Calculations on InMe3 adsorbed on bare monoclinic HfO2(-111) (not dissociated, surface concentration 0.76E14 cm-2) with RPA+rSE@PBEsol//r²SCAN+rVV10 (remark: not checked against measurements) yield an adsorption energy (negative if bound) of -1.53 eV.

Calculations on the reaction of HF with GaF2(H2O)–OGa(OH)2(H2O) (model compound for Ga2O3) that cleaves the Ga–O linkage in aqueous solution (3 added explicit waters, c(etchant) = 1 mol/L, via initial addition of the new group to the metal) with LC-ωPBE-D3(BJ)/SMD//B3LYP-D4 (remark: this method missed its lab check; includes the metal's uptake of water; the metal may hold too few waters; forms with a further bridge, which can be much lower, were left out) yield a free energy of the pre-reaction complex with respect to the isolated reactants at 25 °C of -7.1 kJ/mol, a Gibbs free energy of the first transition state (Ga-F bond formation and H transfer) relative to the separated reactants at 25 °C of 1.3 kJ/mol, a Gibbs free energy change from the separated reactants to the bond-intact intermediate bearing a new non-water ligand on the metal center at 25 °C of -18.8 kJ/mol, a ΔG‡(TS2) with respect to the separated reactants for Ga–O bond scission at 25 °C of 3.0 kJ/mol and a ΔG_PC relative to isolated reactants (T = 25 °C) of -15.1 kJ/mol.

With HSE06 on r²SCAN geometries, we obtain for an O atom (neighbours Ga at 1.87 Å (which has 4 O), Ga at 1.95 Å (5 O), In at 2.14 Å (5 O); 2.82 Å from the defect) at an O vacancy (charge +1; the missing O was bonded to 2 In and 1 Zn; nearest metals In at 2.0 Å, In at 2.1 Å, Zn at 2.1 Å, Ga at 2.9 Å and Zn at 3.4 Å) in amorphous InGaZnO4 generated with a cooling rate of 3 K/ps (remark: a learned potential made the glass; this form is never the stable one in HSE06) a s-channel spin population in the atom's projector augmented-wave sphere of 0.010 electrons and a spin-up minus spin-down p occupancy of the atom's PAW sphere of 0.071 electrons.

With rev-vdW-DF2//r²SCAN+rVV10, we obtain for the etch step (*O)(*Si)(*SiH)SiH + HCl(g) → (*Si)(*SiH)SiHCl + *OH (HCl breaking the Si-O back bond; O inserted in one of its back bonds) on Si(100)-(2×1):H with one H per dimer atom (1.18 nm² surface cell) (remark: r2SCAN+rVV10 missed its lab check on barriers) an intrinsic activation barrier (referenced to the adsorbed reactants) of 0.93 eV, a TS energy relative to isolated reactants of 0.62 eV, a backward activation energy E_a,b of 0.16 eV and an effective activation energy E_a,eff (greatest rise from any state to any later state) of 0.93 eV.

With HSE06 hybrid DFT, we obtain for a C substitutional on Al (C_{Al}) in alpha-Al2O3 [No. 167] (remark: an unsure finite-size correction; the host's gap may be too narrow; this method missed its lab check) a charge-state transition level (−4/−5) referenced to the VBM of 6.67 eV and a charge-state transition level (−4/−5) under the CBM of 1.44 eV.

Calculations on near-surface diffusion of B deeper into Al/Sc-terminated Al3Sc(111) (1.1 B/nm², most stable site at depth ≤ 2.15 Å → most stable site at 2.15–4.3 Å depth) with RPBE on rescaled rev-vdW-DF2 geometries (remark: not checked against measurements; a host atom moved far off its site) yield an E_a (overall, without ZPE) of 1.76 eV.

Calculations on an adatom of Ag on free-standing monolayer h-BN with HSE06 hybrid DFT (remark: the electrons may not be bound; the conduction band edge is a weakly bound state; such values missed their lab check) yield a charge-state transition level (0/−1) under the CBM of 0.79 eV.

Calculations on the gas-phase reaction Al(CH2CHCH2)I2 → Al(CH2CHCH)I + HI with RPBE//PBE0-D3(BJ) (remark: not checked against measurements) yield a reaction enthalpy at 298 K of 198.4 kJ/mol.

With ωB97M-V/SMD//B3LYP-D4, we obtain for Si(OSiH3)(OH)2–OSiH3 + H2O (aqueous Si–O cleavage assisted by HF, SiO2 cluster model) (associative pathway, 3 additional explicit waters, etchant concentration 1 mol/L) (remark: this method missed its lab check) an E_el(reactant complex) − E_el(separated reactants) of -43.2 kJ/mol, a relative electronic energy of TS1 (Si–O bond forming, separated reactants = 0) of -8.1 kJ/mol, an electronic energy of adduct IM1 with respect to the separated reactants of -15.4 kJ/mol, a relative electronic energy of TS2 (3 H transfers, separated reactants as zero) of 18.0 kJ/mol, an electronic energy ΔE of intermediate 2 (adduct) referenced to the free reactants of 5.8 kJ/mol and an electronic energy of the third intermediate (an adduct) with respect to the isolated reactants of 9.3 kJ/mol.

Calculations on the gas-phase reaction WCl5 + H2 → WHCl4 + HCl with ωB97M(2)//PBE0-D3(BJ) (remark: not checked against measurements; spin-orbit coupling is treated only roughly) yield a one-step enthalpic barrier at 298 K, measured from the isolated reactants of 109.2 kJ/mol.

With transition-state theory on ωB97M-V//r²SCAN+rVV10, we obtain for trichloro(cyclopentadienyl)hafnium adsorbed on a full inhibitor layer of bis(dimethylamino)dimethylsilane (bound by SiMe2(NMe2)2 + H* → SiC4H12N* + C2H7N; 2.1 per nm²), less one molecule per cell, on amorphous SiO2 with 4.1 OH per nm² (1.45 nm² cell, gas at 10 Pa) (remark: not checked against measurements; one patch of a glass that a learned potential made; the reference layer relaxed to a lower form; the slab has a lower form; with estimated vibrations) a log10 of the equilibrium fractional coverage by the intact molecule at 250 °C, ignoring reactions of -7.0.

With ωB97M-V/SMD//B3LYP-D4, we obtain for the first transition state in the aqueous cleavage of the Si-N bond of Si(OSiH3)2(OH)-NHSiH3 (a cluster model of silicon oxynitride) by F⁻ (3 further explicit waters, etchant at 1 mol/L, associative path; at this point: Si-F forms) a WBI of the Si–N bond to the leaving group of 0.78, an IAO-derived charge of the silicon center of 1.85 e, an IAO charge on the leaving N of -1.18 e and a Wiberg index of the developing Si···F bond of 0.19.

With DFT-LDA, we obtain for rutile TiO2 with 1 Ti replaced by Nd and 1 interstitial hydrogen in a supercell of 8 formula units (lowest-energy config. found, stress = 0, SG P1, ideal rutile axes, a ≤ b) (remark: the same calculation in PBEsol on the r2SCAN+rVV10 structure missed its lab check; the rutile cell is partly reconstructed) an ε_∞ along a of 6.19, an ion-clamped dielectric constant along b of 6.15 and an electronic (ion-clamped) permittivity along c of 6.92.

Calculations on OH⁻ formation from HfCl2(OH) by gas-phase DEA with loss of neutral HfCl2 with B2GP-PLYP-D3(BJ)//ωB97X-D3(BJ) (remark: not checked against measurements; spin-contaminated) yield a thermochemical threshold E_th(0 K) of 3.99 eV.

With CCSD(T)//ωB97X-D3(BJ), we obtain for electron-impact cracking of SiFClI gas to SiClI⁺ + F + 2e⁻ (remark: not checked against measurements) a thermochemical threshold E_th(0 K) of 13.76 eV.

With r²SCAN+rVV10, we obtain for the Pd(111)/Pca2_1-Hf0.5Zr0.5O2(111)/Pd(111) junction in short circuit (6 cation planes thick, ordered alloy, fcc Pd strained to fit the film, abrupt single-domain model, polarization counted from cubic fluorite, at the interface that the polarization points toward) (remark: not checked against measurements) an interfacial O–Pd contact density (O in the film, Pd in the electrode) of 6.6 per nm², a minimum d(O–Pd) across the interface (film O, electrode Pd) of 2.06 Å, a mean contact distance d(O_film–Pd_electrode) of 2.11 Å, an interfacial Zr–Pd contact density (Zr in the film, Pd in the electrode) of 17.7 per nm², a minimum d(Zr–Pd) across the interface (film Zr, electrode Pd) of 2.84 Å and a mean contact distance d(Zr_film–Pd_electrode) of 3.36 Å.

With DD-RSH-CAM, we obtain for a F interstitial (F_{i}) in YAl3N4 [No. 8] (atomically ordered alloy) (remark: a lower state may be missing; the guest may have taken a host atom's site; a further charge may be stable; this method missed its lab check) a maximum stable charge state, q_max of 2 e.

Calculations on a Zn atom (neighbours O at 1.93, 1.93 and 2.08 Å; nearest metal Ga at 2.81 Å; 2.14 Å from the defect) at an O vacancy holding one H (charge 0; as H on metal; the missing O was bonded to 2 Ga and 1 Zn; nearest metals Ga at 1.6 Å, Zn at 2.1 Å, Ga at 2.3 Å, Ga at 3.1 Å and Zn at 3.1 Å) in amorphous In-Ga-Zn-O (In:Ga:Zn = 1:2:1) with HSE06 on r²SCAN geometries (remark: a learned potential made the glass; this form is never the stable one in HSE06) yield a s-channel spin population in the atom's projector augmented-wave sphere of 0.052 electrons, a spin-up minus spin-down p occupancy of the atom's PAW sphere of 0.053 electrons and a d component of the site-projected spin magnetisation (PAW sphere) of 0.010 electrons.

Calculations on Sb on Si's site in Si2N2O [Cmc21] (in its lowest form at each charge) with DD-r²SCAN (remark: the supercell may bias an open shell's anisotropy; not checked against measurements) yield a P_min (q = 0), lowest principal value of the elastic dipole tensor P_ij (P > 0 for expansion) of 2.5 eV, a P_2 (q = 0), elastic dipole tensor eigenvalue with P_1 ≤ P_2 ≤ P_3 (positive for expansion) of 9.0 eV and a P_1 in the 0 charge state (elastic dipole principal values ordered P_1 ≥ P_2 ≥ P_3, positive for dilatation of the crystal) of 19.6 eV.

Calculations on an M-phase (P21/c) HfO2 (-111) film with 6 layers of metal ions and vacuum on both sides (2×1 cell, bare, doped with 2 Al for Hf and 1 O vacancy per 87 Å² cell, dopants in the outermost cation layer) with PBEsol on r²SCAN+rVV10 geometries (remark: the same calculation in r2SCAN+rVV10 missed its lab check) yield a solute segregation energy E_segr from the film's mid-thickness (negative for favourable segregation) of -0.872 eV per Al.

With r2SCAN meta-GGA, we obtain for an O atom (bonded to 2 In and 1 Ga; 2.26 Å from the defect) at interstitial H (charge -1; as a hydroxyl; nearest metals Ga at 2.4 Å, In at 2.6 Å, Ga at 2.9 Å, Ga at 3.0 Å and Ga at 3.1 Å) in amorphous In-Ga-O with In:Ga = 1:1 (remark: such values missed their lab check; a learned potential made the glass; metals trap two of the electrons, and in HSE06 such forms are almost never as stable as charge +1; includes a lasting rearrangement of the glass) a ¹⁷O quadrupole coupling C_Q (eQV_zz/h) of 4.53 MHz and a η (EFG) of 0.50.

Calculations on the reaction PH2* → PH* + H* (decomposition of an adsorbed fragment; the group's H moves to a surface Ge atom that is two bonds from its site, and its P atom bonds to a surface Ge atom that is two bonds from its site) at the two atoms of one dimer (Ge-PH2 and Ge-H) on otherwise clean Ge(001)-2×1, strained by −1.5% in its plane (2.48 nm² cell) with transition-state theory on RPBE//r²SCAN+rVV10 (remark: r2SCAN+rVV10 missed its lab check on barriers; a state with two lone dangling bonds may have a lower, spin-polarized form; its electronic state is in doubt; the path was followed in a higher electronic state) yield a log₁₀ of the first-order rate constant for barrier crossing at 300 °C, in s⁻¹ of 1.9, a log₁₀ of the first-order rate constant for barrier crossing at 400 °C, in s⁻¹ of 3.5 and a log₁₀ of the first-order rate constant for barrier crossing at 500 °C, in s⁻¹ of 4.8.

Calculations on aqueous-phase Ge–O bond scission via O-attack of NH2OH on the GeO2 model cluster Ge(OH)3-OGe(OH)3 (associative pathway, 3 additional explicit waters, etchant concentration 1 mol/L) with PBE0-D3(BJ)/SMD//B3LYP-D4 (remark: this method missed its lab check) yield a free energy of the pre-reaction complex with respect to the isolated reactants at 25 °C of 4.4 kJ/mol, an activation free energy from the separated reactants to the first transition state (Ge–O bond formation) at 25 °C of 26.4 kJ/mol, a Gibbs free energy of the first intermediate (adduct) relative to the separated reactants at 25 °C of 7.9 kJ/mol, a relative Gibbs energy of TS2 (hydrogen transfer, 25 °C, separated reactants as zero) of 49.3 kJ/mol, a Gibbs free energy of the second intermediate (adduct) relative to the separated reactants at 25 °C of 44.4 kJ/mol and a TS3 free energy vs. free reactants (Ge-O bond rupture, 25 °C) of 53.3 kJ/mol.

With r²SCAN+rVV10, we obtain for the reaction SiH2Cl2 → SiH2Cl* + Cl* on p(2×2) asymmetric-dimer structure of clean Si0.5Ge0.5(100) (1.22 nm² supercell) (remark: one random arrangement of the alloy) a d_TS(Si–Ge) of the bond formed in the reaction of 2.97 Å, a d_TS(Cl–Si) of the bond formed in the reaction of 2.43 Å, a d_TS(Si–Cl) of the bond cleaved in the reaction of 2.21 Å, a lower bound on ν_imag of the transition state of 96 1/cm and a zero-point energy of the transition state less that of the separated reactants of 0.01 eV.

With optB88-vdW//rev-vdW-DF2, we obtain for AlClI* → AlI* + Cl* on the Al-terminated Al3Ti(110) surface (remark: the same calculation in rev-vdW-DF2 missed its lab check) an E_a from the adsorbed reactant of 0.40 eV.

With RPBE//rev-vdW-DF2, we obtain for Al(CH3CH(CH2)CH3)(Cp)* decomposition to Al(Cp)* and CH3CH(CH2)CH3* on IrAl(110) (Al/Ir-terminated) (remark: no saddle, as the path falls straight to the products) an activation energy along the proposed path, from the adsorbed reactant of 1.09 eV.

Calculations on interstitial H near the interface of orthorhombic Hf0.5Zr0.5O2(100) on amorphous SiO2 (2.7 Å into the amorphous SiO2 from interface 2, bonded to 1 O at charge +1, bonded to 1 Si + 1 Zr at charge -1, Fermi level at the VBM of orthorhombic Hf0.5Zr0.5O2, against H2 molecules) with r2SCAN meta-GGA (remark: one site in one model; its depth differs with its charge; not checked against measurements) yield a defect formation energy in charge state +1 of -3.61 eV and a defect formation energy in charge state -1 of 3.79 eV.

With B2GP-PLYP-D3(BJ)//ωB97X-D3(BJ), we obtain for gaseous HfCl3(OSiH3) (name: trichloro(siloxo)hafnium) (remark: not checked against measurements) an ionization energy without geometry relaxation of 11.69 eV, an ionization energy (adiabatic) of 10.86 eV, an adiabatic electron affinity (AEA) of 0.77 eV and a vertical detachment energy (VDE) of the anion of 2.22 eV.

With HSE06 at r²SCAN's lattice, we obtain for the O–Ga complex (O_{i}–Ga_{Si}) in 4H-SiC (4H structure, net charge +1, Cs-symmetric geometry) an O–C bond length at the defect of 1.289 Å.

Calculations on a free-standing (101) slab of polar orthorhombic (Pca21) ZrO2 with 8 cation layers (polar c axis, F⁻ adsorption on the positive face and H⁺ adsorption on the negative face, 1 of each per 37 Å² surface cell) with r²SCAN on r²SCAN+rVV10 geometries (remark: not checked against measurements) yield a surface energy per unit area (mean of both faces, relative to the crystal and free HF at 0 K) of 1.1 J/m2, an energy above the monoclinic bulk (space group P21/c), with HF referenced to the free molecule at 0 K of 364.4 meV per cation, a parent-crystal ΔE vs. bulk monoclinic (P21/c) of 50.0 meV per cation and a HF adsorption energy per pair of charges placed on the faces, relative to the clean slab (negative if exothermic) of -3.769 eV.

Calculations on the reaction Al(EtCp)(CH3)2* → Al(EtCp)(CH3)* + CH3* on Al/Ni-terminated NiAl(110) with harmonic transition-state theory on RPBE//rev-vdW-DF2 yield a common logarithm of the rate constant of the back reaction in s⁻¹ per site, at 300 °C and unit coverages of 8.9 and a reactive sticking coefficient at 300 °C (log10) of -13.9.

With ωB97M-V//r²SCAN+rVV10, we obtain for the ligand transfer F* + Hacac → acac* + HF, which hands acac to a top La atom (originally bonded to 9 F) on LaF3 (0001) (1.33 nm² surface cell) (remark: not checked against measurements; other bonds change too; the product has a lower form) a ΔE_r from isolated reactants to desorbed products of 0.23 eV and an E_des of the gaseous product of 0.69 eV.